Compound & Space group & Theory & Remark & Result \\
\hline
hexagonal TaB2(10-11) deposited on orthorhombic AlTaO4(001) & - & r²SCAN+rVV10 & - & minimum interfacial distance 1.58 Å; interfacial dipole -0.111 eV \\
hexagonal MgTe(10-10) deposited on rhombohedral CaPdF6(10-11), lattice match 2 & - & r²SCAN+rVV10 & - & separation work 3.14 J/m²; minimum interfacial distance 1.83 Å; interfacial dipole -0.472 eV \\
interface between Pt(111) and K-terminated cubic perovskite-structured KMgF3(001) & - & r²SCAN+rVV10 with HSE06 band edges & - & φ_Bn 6.40 eV \\
ML arsenene contacted by Ir(100) & - & r²SCAN+rVV10 & the sheet didn't stay whole & work of adhesion W_adh for rigid separation 2.41 J/m²; interlayer distance 2.18 Å; WF of the contact 5.75 eV; vacuum-level shift ΔE_vac upon sheet adsorption -1.07 eV \\
Fm-3m GeTe(100) on Pbca PdSe2(001) & - & r²SCAN+rVV10 & - & separation work 0.526 J/m²; minimum interfacial distance 2.96 Å; interfacial dipole -0.533 eV \\
Pd2Si2Sr & I4/mmm, #139 & r²SCAN & - & D_calc 6.40 g/cm³; energy above the lowest-energy combination of other phases -12 meV/atom; cohesive energy per atom 4.63 eV per atom; total DOS at the Fermi energy 0.54 per eV per atom \\
monoclinic ZrTe3(10-1) deposited on cubic ZnAl2O4(110), lattice match 4 & - & r²SCAN+rVV10 & - & minimum interfacial distance 2.11 Å; interfacial dipole 0.212 eV \\
R-3m PtCoO2(01-12) on P63/mmc InGaO3(11-20) & - & r²SCAN+rVV10 & - & minimum interfacial distance 1.95 Å; interfacial dipole 0.495 eV \\
Si(001) covered by Sc5Si3 & - & r²SCAN with HSE06 band edges & - & φ_Bn 0.170 eV; φ_Bp 0.949 eV \\
face-centered cubic Au(110) deposited on α-SeO2(100) & - & r²SCAN+rVV10 with HSE06 band edges & this method failed a lab check: a barrier's change between two metals on one substrate & φ_Bn 1.97 eV; φ_Bp 3.05 eV \\
tetragonal WSi2(001) deposited on cubic PmPo(100) & - & r²SCAN+rVV10 & - & separation work 2.22 J/m²; minimum interfacial distance 3.09 Å; work function of WSi2 minus that of PmPo 1.27 eV \\
cubic antiperovskite K3OI(100) deposited on cubic Si(110), lattice match 3 & - & r²SCAN+rVV10 & - & separation work 1.99 J/m²; minimum interfacial distance 1.67 Å; interfacial dipole -4.72 eV \\